First-principles data

Formula & Case & Theory & KE(defect F)/KE(mode) & Fraction of the mode's kinetic energy on one N atom 1.50 Å from the defect F atom & KE(defect Mg)/KE(mode) & Fraction of the mode's kinetic energy on one N atom 2.02 Å from the defect Mg atom & Angle between the c axis and the displacement of the defect F atom [degrees] \\
\hline
wurtzite GaN & interstitial F next to Mg at the Ga position, charge 0, Cs symmetry, local vibrational mode: the highest of 6, mainly a stretch of N-F & DFT-r2SCAN & 0.55 & 0.37 & 0.02 & 0.02 & 4 \\